Formula & Case & Functional & Remark & Result \\
\hline
amorphous InGaZnO$_{4}$ quenched at 270 K/ps & In atom (neighbours O at 2.06, 2.09, 2.13, 2.15 and 2.25 Å; nearest metal Ga at 3.01 Å), quenched sample no. 5, free of defects & r²SCAN & not checked against measurements; a learned potential made the glass & initial-state In 1s binding-energy shift (relative to its element's mean in the defect-free film) 0.11 eV \\
a-InZnO (In:Zn = 2:1) & In atom (bonded to 5 O; to 6 O without the defect; 3.90 Å from the defect) at interstitial H (charge -1; as H on metal; nearest metals In at 1.8 Å, In at 1.9 Å, Zn at 2.9 Å, In at 3.0 Å and Zn at 3.4 Å) & r²SCAN & not checked against measurements; a learned potential made the glass; usually not the lowest form at this charge; without the cell's charged background, about 0.2 eV higher per unit of positive charge; with the core hole its sign may differ & initial-state In 1s binding-energy shift (relative to its element's mean in the defect-free film) -0.47 eV; initial-state In 1s binding-energy shift (relative to the same atom without the defect) -0.02 eV \\
amorphous 2:1:1 indium-gallium-zinc oxide & In atom (bonded to 4 O; to 5 O without the defect; 3.56 Å from the defect) at interstitial H (charge -1; as a hydroxyl; nearest metals In at 2.6 Å, In at 2.6 Å, Ga at 2.6 Å, In at 3.0 Å and In at 3.1 Å) & r²SCAN & not checked against measurements; a learned potential made the glass; it may ionize in a larger cell; metals trap two of the electrons, and in HSE06 such forms are almost never as stable as charge +1; includes a lasting rearrangement of the glass; without the cell's charged background, about 0.2 eV higher per unit of positive charge; with the core hole its sign may differ & initial-state In 1s binding-energy shift (relative to its element's mean in the defect-free film) 0.25 eV; initial-state In 1s binding-energy shift (relative to the same atom without the defect) 0.03 eV \\
amorphous 5:1:3 indium-gallium-zinc oxide & In atom (bonded to 5 O; 2.07 Å from the defect) at an O vacancy holding one H (charge +1; as H on metal; the missing O was bonded to 3 In and 1 Zn; nearest metals Zn at 1.6 Å, In at 2.1 Å, In at 2.6 Å, Zn at 3.0 Å and In at 3.0 Å) & r²SCAN & not checked against measurements; a learned potential made the glass; without the cell's charged background, about 0.2 eV higher per unit of positive charge; with the core hole its sign may differ & initial-state In 1s binding-energy shift (relative to its element's mean in the defect-free film) 0.09 eV; initial-state In 1s binding-energy shift (relative to the same atom without the defect) 0.21 eV \\
a-InGaO (In:Ga = 1:1) & In atom (neighbours O at 2.05, 2.09, 2.16, 2.22 and 2.23 Å; nearest metal In at 3.29 Å; 1.92 Å from the defect) at an O vacancy (charge +2; the missing O was bonded to 3 In; nearest metals In at 1.9 Å, In at 2.3 Å, In at 2.4 Å, In at 3.1 Å and Ga at 3.2 Å) & r²SCAN & not checked against measurements; a learned potential made the glass; without the cell's charged background, about 0.2 eV higher per unit of positive charge; with the core hole its sign may differ & initial-state In 1s binding-energy shift (relative to its element's mean in the defect-free film) 0.21 eV; initial-state In 1s binding-energy shift (relative to the same atom without the defect) 0.57 eV \\
a-InZnO (In:Zn = 1:1) & In atom (bonded to 6 O; 3.81 Å from the defect) at interstitial H (charge -1; as H on metal; nearest metals Zn at 1.7 Å, Zn at 1.8 Å, In at 2.8 Å, Zn at 2.9 Å and Zn at 3.1 Å) & r²SCAN & not checked against measurements; a learned potential made the glass; usually not the lowest form at this charge; without the cell's charged background, about 0.2 eV higher per unit of positive charge; with the core hole its sign may differ & initial-state In 1s binding-energy shift (relative to its element's mean in the defect-free film) -0.37 eV; initial-state In 1s binding-energy shift (relative to the same atom without the defect) -0.05 eV \\
amorphous 3:1:1 indium-gallium-zinc oxide & In atom (bonded to 6 O; 3.94 Å from the defect) at interstitial H (charge +1; as a hydroxyl; nearest metals In at 2.4 Å, In at 2.8 Å, Zn at 2.8 Å, In at 2.8 Å and In at 2.9 Å) & r²SCAN & not checked against measurements; a learned potential made the glass; without the cell's charged background, about 0.2 eV higher per unit of positive charge; with the core hole its sign may differ & initial-state In 1s binding-energy shift (relative to its element's mean in the defect-free film) 0.17 eV; initial-state In 1s binding-energy shift (relative to the same atom without the defect) 0.01 eV \\